Computed values

When PtCuO₂ (010) (space group Pmna, no. 53) is calculated with r2SCAN, the surface energy σ is 1.45 J m⁻².
When rubidium perrhenate (110) (space group I4₁/a, no. 88) is calculated with r2SCAN+rVV10, the surface energy σ is 0.33 J m⁻².
When Rh₃CaGe₇ (0001) (space group R3̄c, no. 167) is calculated with r2SCAN+rVV10, the surface energy σ is 1.42 J m⁻².
When Zr₂Na₅F₁₃ (001) (space group C2/m, no. 12) is calculated with r2SCAN, the surface energy σ is 0.45 J m⁻².